First-principles data

HSE06 gives the V_GaH_3 complex near the Al2SiO5/GaN(0001) interface (3.5 Å into the GaN from interface 1, the Ga face, (0001), of GaN against Al2SiO5) (remark: one site in one model; includes a wider rearrangement of the stack; not checked against measurements) an energy required to remove 3 H as free atoms, with the charge staying at +1 of 12.48 eV.